Simulation summary

a-InGaZnO₄ at a low density of 5.24 g/cm³, In atom (bonded to 5 O; 2.36 Å from the defect) at an O vacancy (charge +2; the missing O was bonded to 1 In and 2 Zn; nearest metals Zn at 2.2 Å, In at 2.4 Å, Zn at 3.0 Å, Ga at 3.1 Å and Ga at 3.2 Å); r²SCAN (remark: such values missed their lab check, which had only other elements; a learned potential made the glass); nuclear quadrupole interaction constant C_Q(¹¹⁵In) -311 MHz; ηQ 0.18